HISS+SOC gives the (100) surface of KBa2BiO5 (Immm) (8.6 Å film) (remark: doubtful: it includes the strain energy of another functional's geometry) a surface energy of 0.53 J/m².
PET-OMat-S (machine-learned potential) gives the (100) surface of HfCu4Zn4 (I4/mmm) (12.6 Å film) a surface energy of 1.36 J/m².
PET-OMAD-S (machine-learned potential) predicts that a (110)-oriented surface of CaMgYZn (#99) (10.1-Å-thick slab) has a surface energy of 0.75 J/m².
DFT-HSE06 gives a (112̄0)-oriented surface of ordered Ga₀.₇₅Al₀.₂₅P₀.₂₅Sb₀.₇₅ (#156) (6.3-Å-thick slab) a surface energy of 0.50 J/m².
r2SCAN+rVV10 gives a (001)-oriented surface of Ni₄P₂Ti (#136) (5.3-Å-thick slab) a surface energy of 2.40 J/m².
DFT-HSE06 gives the (110) surface of V2FeGa (Ama2) (7.5 Å film) (remark: doubtful: it includes the strain energy of another functional's geometry) a surface energy of 2.47 J/m².
DFT-PBEsol gives a (001)-oriented surface of GaNiYb (#62) (7.3-Å-thick slab) a surface energy of 1.48 J/m².
DFT-r2SCAN predicts that a (112̄0)-oriented surface of SrZn₃ (#166) (6.5-Å-thick slab) has a surface energy of 0.85 J/m².
DFT-HSE06 predicts that a (001)-oriented surface of BaGa₂Ni (#63) (14.1-Å-thick slab) (remark: doubtful: it includes the strain energy of another functional's geometry) has a surface energy of 0.87 J/m².
r2SCAN+SOC predicts that a (100)-oriented surface of AuIrTi (#12) (17.4-Å-thick slab) (remark: doubtful: it includes the strain energy of another functional's geometry) has a surface energy of 2.01 J/m².
r2SCAN-L gives a (100)-oriented surface of AgGa₂PtSr (#129) (6.6-Å-thick slab) (remark: doubtful: it includes the strain energy of another functional's geometry) a surface energy of 0.85 J/m².
SCAN+rVV10 gives the (101) surface of Nb4WSi3 (I4/mcm) (11.2 Å film) (remark: doubtful: it includes the strain energy of another functional's geometry) a surface energy of 2.63 J/m².